Simulation summary

| crystal | space group | case | method | remark | result |
|---|---|---|---|---|---|
| alpha-Al2O3 | R-3c | In on Al's site, net spin 0 μB at charge 0 and 1 μB at charge -1 | HISS | one charge is never the lowest (negative U); from an extrapolated curve; such values missed their lab check | relaxation energy (charge -1, from the geometry of charge 0) 1.65 eV; Huang Rhys factor (charge -1, from the geometry of charge 0) 35 |
| InAs | F-43m, No. 216 | pulled along [100] under a steady isostatic pressure of 8 GPa, otherwise free to deform, stress and strain zeroed after pressurization | RPBE | - | true tensile stress (at 1% tensile strain) 0.44 GPa; true tensile stress (at 2.5% tensile strain) 1.13 GPa; true tensile stress (at 5% tensile strain) 2.45 GPa; true tensile stress (at 7.5% tensile strain) 3.91 GPa; true tensile stress (at 10% tensile strain) 5.46 GPa; true tensile stress (at 12.5% tensile strain) 7.13 GPa |